* AlFe₅Si₄ [P4/mmm, tetragonal], point defect Liᵢ: DFT (r2SCAN) intercalation voltage for one added Li atom -5.56 V, relaxation volume of one Li interstitial 14.6 Å³, change in total cell magnetisation on addition of one lithium atom 0.00 μ_B